Calculated properties

Q: What does r²SCAN give for scandium gallium oxide (ScGaO₃) [R32, #155]?
A: The average electron effective mass is 0.48 mₑ.

Q: What does PBE give for scandium aluminum nitride (ScAlN₂) [Cm, #8]?
A: The average electron effective mass is 1.18 mₑ.

Q: What does PBE give for lithium silver chloride (Li₄AgCl₅) [I4/mmm, #139]?
A: The average electron effective mass is 0.52 mₑ.

Q: What does r²SCAN give for strontium titanium tin oxide (Sr₂TiSnO₆) [Fm3̄m, #225] (remark: doubtful)?
A: The average electron effective mass is 3.17 mₑ.

Q: What does PBE give for scandium indium aluminum nitride (ScInAl₂N₄) [Pm, #6]?
A: The average electron effective mass is 0.25 mₑ.

Q: What does rSCAN give for Al3GaP4 [P-43m]?
A: The average electron effective mass is 0.43 mₑ.

Task: estimate the PBE+D3(BJ) result for a two-dimensional structure of tin oxide (SnO) [Pmn2₁, #31] (2 layers).
Answer: average electron effective mass 0.51 mₑ

Task: estimate the rev-vdW-DF2 result for a two-dimensional structure of tin magnesium oxide (SnMgO₂) [Aem2, #39] (1 layer).
Answer: average electron effective mass 0.70 mₑ

Task: estimate the PBE+D3(BJ) result for hafnium titanium sulfide (Hf₂TiS₆) [C2/m, #12] (remark: doubtful).
Answer: average electron effective mass 0.66 mₑ

Q: What does r²SCAN give for a two-dimensional structure of AsPTe₃ [C2/m, #12] (2 layers)?
A: The average electron effective mass is 0.09 mₑ.

Task: estimate the PBEsol result for GeSiO4 [Pmmm].
Answer: average electron effective mass 0.33 mₑ

Task: estimate the revPBE+D3(BJ) result for Li₂Ag₂Cl₃Br [R3m, #160].
Answer: average electron effective mass 0.36 mₑ

Q: What does LDA give for a two-dimensional structure of platinum sulfide (PtS₂) [P3̄m1, #164] (1 layer)?
A: The average electron effective mass is 0.37 mₑ.

Q: What does LDA give for sodium lithium tantalum oxide (NaLiTa₂O₆) [R3, #146] (remark: doubtful)?
A: The average electron effective mass is 0.87 mₑ.

Q: What does PBEsol give for AlGa₅P₂As₄ [P1, #1]?
A: The average electron effective mass is 0.07 mₑ.

Task: estimate the RPBE result for Al2B4P5N [C222] (remark: doubtful).
Answer: average electron effective mass 0.35 mₑ

Q: What does optB88-vdW give for a sheet of 1T-HfS2 [P-3m1] (4 layers)?
A: The average electron effective mass is 0.47 mₑ.

Q: What does PBEsol give for indium gallium aluminum oxide (InGaAl₂O₆) [P1, #1] (remark: doubtful: it relaxed to a cell whose proportions differ from the given one's by over 8%)?
A: The average electron effective mass is 0.29 mₑ.

Task: estimate the AM05 result for Cd₂MgSeTe₂ [P3m1, #156].
Answer: average electron effective mass 0.10 mₑ

Task: estimate the PBEsol result for Zn3SeTe2 [P3m1].
Answer: average electron effective mass 0.09 mₑ

Q: What does PBE+D3(BJ) give for Sn₂S₃Se [Cm, #8] (remark: doubtful)?
A: The average electron effective mass is 0.33 mₑ.

Q: What does RPBE+D3 give for Ge₂SiP₃ [Cm, #8]?
A: The average electron effective mass is 0.28 mₑ.

Task: estimate the optB88-vdW result for a two-dimensional structure of Sn₂Pt₂S₇Se [Cm, #8] (2 layers).
Answer: average electron effective mass 0.79 mₑ

Q: What does PBE give for HfGeZrTiO₈ [P2, #3] (remark: doubtful)?
A: The average electron effective mass is 1.14 mₑ.

Task: estimate the r²SCAN result for LiTaO3 [C2/m].
Answer: average electron effective mass 1.32 mₑ

Q: What does PBEsol+D3 give for K₂BiSbO₆ [R3, #146]?
A: The average electron effective mass is 0.53 mₑ.

Q: What does PBEsol give for BaSrC₄N₄S₄ [C2, #5]?
A: The average electron effective mass is 1.85 mₑ.

Task: estimate the rev-vdW-DF2 result for thallium oxide (Tl₂O) [R3̄m, #166].
Answer: average electron effective mass 0.13 mₑ

Task: estimate the PBEsol result for Sc₂Zn₂AlInO₈ [Cm, #8].
Answer: average electron effective mass 0.28 mₑ

Q: What does GLLB-SC give for a two-dimensional structure of HfSSe [P2/m, #10] (1 layer)?
A: The average electron effective mass is 0.38 mₑ.

Task: estimate the r2SCAN+D4 result for a two-dimensional structure of Bi₃SbTe₆ [Cm, #8] (1 layer).
Answer: average electron effective mass 0.11 mₑ

Q: What does PBEsol give for Ga₂Al₃P₂As₃ [Imm2, #44]?
A: The average electron effective mass is 0.20 mₑ.